Calculated properties

HfO2 (space group Pbcn, no. 60) was studied in fully quasi-harmonic phonons in HSE06 (with r2SCAN's k-mesh correction), where its full-QHA orientation-averaged linear expansion coefficient αL at 300 K with the HSE06 hybrid functional equals 2.7 ppm/K. In experiments on HfO2 (phase not stated), the linear thermal expansion coefficient is 5.8 10⁻⁶/K (293 to 1273 K).
Within fully quasi-harmonic phonons in HSE06 (with r2SCAN's k-mesh correction), MgCu6Zn5 (space group P-3m1, no. 164) is found to have a full-QHA orientation-averaged linear expansion coefficient αL at 300 K with the HSE06 hybrid functional of 25.9 ppm/K.